[r2SCAN+rVV10] MnBiSe2Br (Pnma) (remark: not the ground state): maximum local spin moment = 4.577 μ_B
[MGGAC] Ca2Ag6Zn (P-3m1), (10-10) surface, 10.1 Å film: work function φ = 3.29 eV
[SG4] Cu2Te (C2/m), neutral interstitial Cu (Cu_i), Cu-rich environment, 24 atoms per supercell (remark: doubtful: it includes the strain energy of another functional's geometry): defect formation energy = 0.45 eV
[GGA-PBEsol] (110)-oriented SrAuBi surface (F-43m), 7.5 Å thick: CBM depth below vacuum = 3.54 eV
[r²SCAN] Sr4N2HBr (R-3m), C replacing N (CN), sublattice concentration 1/8: theoretical largest Eg near the Fermi energy = 0.865 eV, theoretical occupied-unoccupied gap = 0.638 eV
[HSE] Mg5ZnO6 (P4/mmm), neutral Zn-on-Mg antisite (ZnMg) (site 1 of 3), supercell of 48 atoms: average outward displacement of the defect's nearest neighbors = 0.024 Å, max. displacement of host atoms = 0.027 Å
[GGA-PBEsol] Cr3GaTiSe8 (R3m), neutral Cr vacancy, 26-atom cell: near-Fermi-level density of states (DOS, window half-width ≈ 0.4 eV) = 0.400 states/eV per atom, spin polarization near the Fermi level = 51.91 %, net μ_spin per cell = 12.08 μ_B, maximum local spin moment = 2.682 μ_B
[HISS] (11-20)-oriented Zr2TiN surface (P63/mmc), 6.3 Å thick (remark: doubtful: it includes the strain energy of another functional's geometry): surface energy per unit area = 2.23 J/m2
[GGA-PBEsol] Mg4HfZr3Ni8 (I4/mmm): formation energy per atom = -0.27 eV per atom
[HSE] (11-20)-oriented Ca4N2BrI surface (R-3m), 9.3 Å thick: theoretical smallest direct gap = 1.914 eV
[GGA-PBEsol] Ag2SiTe3 (Cc): cell length a = 7.455 Å, unit-cell edge length b = 13.29 Å, unit-cell parameter c = 7.439 Å
[SOGGA] Hf2CSb (R-3m), (11-20) surface, 6.8 Å film: theoretical VBM–CBM gap = 0.00 eV
[HSE] (010)-oriented In3GaNAs3 surface (Cm), 8.1 Å thick: ionization energy = 5.53 eV
[r2SCAN+SOC] (100)-oriented Ta5Pt surface (C2/m), 14.4 Å thick: work function φ = 4.13 eV
[r2SCAN+D3(BJ)] (001)-oriented La2Rh2Zn surface (C2/c), 3.8 Å thick: near-Fermi-level density of states (DOS, window half-width ≈ 0.2 eV) = 0.581 states/eV per atom
[r2SCAN+SOC] (100)-oriented Li2BaSiTe4 surface (I-42m), 7.5 Å thick (remark: doubtful: it includes the strain energy of another functional's geometry): surface energy per unit area = 0.30 J/m2